Computed values

Formula & Space group & Functional & Debye mean of the sound speeds [km/s] & Highest sound speed in any direction [km/s] & Lowest sound speed in any direction [km/s] & Acoustic impedance of a polycrystal [MRayl] & Least lattice thermal conductivity at 300 K by Cahill's model [W/(m K)] \\
\hline
Li$_{3}$Be$_{3}$As$_{2}$P & P4/nmm & r²SCAN & 3.96 & 7.41 & 2.36 & 18.4 & 1.10 \\
BeGa2GeN4 & I-42m & r2SCAN+rVV10 & 5.23 & 8.84 & 3.72 & 45.9 & 1.52 \\